DFT results

Formula & System & Theory & Remark & Electron affinity χ [eV] \\
\hline
ordered Sn$_{0.5}$Ge$_{0.5}$Sb$_{2}$Te$_{4}$ & 2D sheet, biaxial in-plane strain ε = +4% & HSE06 & - & 4.7 \\
AgBiCl$_{4}$ & 2D sheet & RPBE & - & 4.7 \\
SnGeS4 & sheet, +2% uniaxial strain in its plane, at right angles to a shortest lattice vector, other dimensions held & WC & - & 6.0 \\
TlGaSSe & 2D sheet & PBEsol & doubtful & 5.3 \\
BiSbS$_{3}$ & 2D sheet & HSE06 & - & 5.0 \\
AsSbSeTe$_{2}$ & 2D sheet & PW91 & doubtful & 5.0 \\
P & 2D sheet & MS2 & - & 4.0 \\
GaTe & 2D sheet & PBEsol & - & 3.8 \\
BN & 2D sheet & HSE06@PBE & - & 1.0 \\
GeSe & 2D sheet, biaxial in-plane strain ε = -1% & PBEsol & - & 3.4 \\
ZrSe$_{2}$ & 2D sheet, in the unit cell of SnSe$_{2}$ & r2SCAN & - & 5.1 \\
AlBAs$_{2}$ & 2D sheet & PBE & - & 3.6 \\
ordered WS$_{1.5}$Se$_{0.5}$ & 2D sheet & PBE0@PBE & doubtful & 3.4 \\
PbBi$_{2}$Se$_{4}$ & 2D sheet, uniaxial strain of +2% in the sheet plane, transverse to the shortest primitive vector & HSE06@PBE & - & 5.0 \\
SnSSe & sheet, +3% biaxial strain in its plane & PBE+SOC & doubtful & 5.2 \\
Hf$_{2}$ZrS$_{4}$Se$_{2}$ & 2D sheet, uniaxial Δa/a$_{0}$ = +1.6%, with a the shortest lattice vector & HSE06@PBE & - & 4.6 \\